DFT results

## Y5Ga2Sn in Fmmm, Sb substituting for Sn, 1 in 4
HSE06 results
electronic density of states near the Fermi level (within about 0.4 eV): 0.694 states/eV per atom

## AlPd₅Mg₂ in Pbam, cadmium-on-magnesium substitution (CdMg), 1 of 8 replaced
r2SCAN+SOC results
electronic density of states near the Fermi level (within about 0.4 eV): 0.232 states/eV per atom

## Y3NiGa3Sn2 in P31m
PBEsol results
electronic density of states near the Fermi level (within about 0.4 eV): 0.470 states/eV per atom

## Ir₆WTa in P4/mmm, neutral iridium on the tantalum site (IrTa), 32 atoms per supercell
HSE06 results
electronic density of states near the Fermi level (within about 0.4 eV): 0.373 states/eV per atom